Calculations on La₂Y₂PtCu₃ (Pmm2) (ordering with Pmm2 symmetry, 25% of pairs unlike) with DFT-PBEsol yield a V/N of 22.5 Å³ per atom.